Computed values

## Cu7Ag [Fm-3m]
BEEF-vdW results
lowest optical phonon at the zone centre (negative if imaginary): 81.25 cm⁻¹